First-principles data

At the ωB97M-V//r2SCAN+rVV10 level, the reaction O-Hf(NEt2)3* → O-Hf(NHEt)(NEt2)2* + CH2=CH2 (alkene elimination; following O-H* + Hf(NEt2)4 → O-Hf(NEt2)3* + HNEt2; the grafted Hf is bonded to one O and one OH of the surface) on alpha-cristobalite SiO2 (101) surface, single silanol coverage 4.9 /nm² (1.63 nm² cell) (remark: not checked against measurements) shows an activation barrier (from an intermediate) of 2.93 eV and a reverse barrier (from an intermediate) of 1.48 eV.
At the HSE06-D3(BJ)//r2SCAN+rVV10 level, the reaction C(CH3)3* → H* + CH2C(CH3)2(g) (β-hydride elimination; the group's β H atom goes to a surface Si atom that is two bonds from its site) at the two atoms of one dimer (Si-C(CH3)3 and Si-H) on Si(001)-(2×1) with no spectator adsorbates around the reaction site (2.36 nm² cell) (remark: not checked against measurements; a state with two lone dangling bonds may have a lower, spin-polarized form) shows an activation barrier of 2.11 eV, a reverse barrier (from the adsorbed products) of 1.20 eV and an overall barrier (largest rise from any state to a later one, desorption included) of 2.11 eV.